Simulation summary

According to DFT-LDA, trigonal magnesium germanium nitride (#156) has an incompressibility of 144 GPa.
According to DFT (PBEsol), a 2D form of vanadium disulfide has a spin polarization near E_F of -0.51 % and a mean in-plane stiffness (2D Young's modulus) of 98.82 N/m.
At the PET-OMat-S (machine-learned potential) level, trigonal WMoN2 (#164) (remark: without LO-TO splitting) shows a highest optical phonon frequency at Γ of 567 cm^-1.
According to DFT-LDA, CsCl-type MnHg (biaxially strained by -1.5% in the (111) plane) has a calculated E_gap of 0.00 eV. Measurements on unstrained MnHg (Pm-3m) find a band gap of 0 eV (metallic, no gap).
At the DFT (PBE) level, In2GeSiO7 (Cm) (+3% biaxial strain in the (001) plane, other dimensions held) shows an electron effective mass of 0.26 m₀.
At the DFT (PBEsol) level, tetragonal Pb3S2Se (#139) (+0.5% axial strain in the [001] direction) shows an average volume per atom of 26.7 A^3/atom.
According to DFT (PBE), YSc2N3 (Cmcm) (-1.5% uniaxial strain along [010]) has a maximum distance from N to its first-shell neighbors of 2.368 Å and a mean transverse normal strain of 0.612 %.
At the PET-OMat-S+D3(BJ) (machine-learned potential) level, trigonal HfSnS4 (#164) (biaxially strained by -1.2% in the (0001) plane) shows an elastic strain energy of 3.445 meV/atom and a mean in-plane stress σ_∥ (positive = tensile) of -2.101 GPa.
At the PET-OMat-S (machine-learned potential) level, monoclinic Pd3Sn2Sb2 (#8) shows a lowest optical-branch frequency at the BZ center (negative for an imaginary mode) of 53.66 cm^-1.
At the HSE06@PBE level, trigonal InGa2P3 (#156) (biaxially strained by +1% in the (0001) plane) shows a calculated E_gap of 1.74 eV.
According to DFT (PBE), trigonal CoNiTe2 (#164) has an average volume per atom of 18.1 A^3/atom.
According to PW91, cubic FeCoPd2 (#225) has a density of states N(E) averaged over approximately E_F ± 0.2 eV of 1.506 states/eV per atom, an average v_F of 2.255 10⁵ m/s, a spin polarization near E_F of -85.95 % and a largest local spin magnetic moment μ_spin of 3.006 μ_B.